Calculated properties

- isolated Pb adatom on Ni(111): RPBE nearest-neighbour distance to Ni at the preferred adsorption site 2.67 Å, elevation above the unadsorbed surface's outermost atom at the energetically lowest site 2.24 Å, Bader charge at the most stable site 0.45 e, magnitude of the Hirshfeld atomic spin population N↑ − N↓ of the adatom at the minimum-energy site 0.12 Bohr magnetons, energy in the hcp hollow less that in the fcc hollow 0.007 eV